First-principles data

Task: estimate the DFT-r2SCAN result for Hg₂GeSe₄ (space group I-4).
Answer: r2SCAN electronic dielectric constant 9.42

Q: What does DFT-r2SCAN give for the Cu₄MnTe₄(111) surface (space group I-42m)?
A: The surface energy σ is 0.37 J/m2.

Q: What does r2SCAN (on a learned potential's structures, which DFT didn't relax again where its forces were small, with any size correction from that potential's own relaxations) give for ilmenite-type ZnTiO3 (space group R-3)?
A: The Em(V_O) along the lowest-barrier path is 0.77 eV.

Task: estimate the r2SCAN+rVV10 result for Zn2Sn2AsP3 (space group C2).
Answer: crystallographic density Dx 4.84 g cm⁻³, energy above the convex hull of competing phases 2 meV/atom and atomization energy per atom 3.26 eV/atom

Task: estimate the r2SCAN+rVV10 result for Ca3TeO6 (space group R-3).
Answer: magnetic moment per atom 0.00 μB/atom

Q: What does DFT-r2SCAN give for NiSi26C27 (space group F-43m)?
A: The E_form is -0.22 eV/atom.

Task: estimate the DFT-r2SCAN result for gallium iodate (space group P6₃).
Answer: magnetic moment per atom 0.00 μB/atom

Task: estimate the DFT-r2SCAN result for the TiCuAl(311) surface (space group Amm2).
Answer: surface energy σ 1.92 J/m2